Computed values

Crystal & Case & Functional & Remark & Core-level Cl 2p3/2 binding energy (from the vacuum level of the adsorbate-free surface, calibrated to one measured line) [eV] \\
\hline
amorphous HfO2 surface with OH at an areal density of 6.7 nm⁻² & Cl atom (bonded to Sn; accepting an H bond from O; one of 3 alike) of intact adsorbed SnCl4, coverage 0.84 per nm² & HSE06 ΔSCF on r²SCAN+rVV10 geometries & its lab check passed, but had no case like this; one small patch, and a learned potential made the glass & 203.18 \\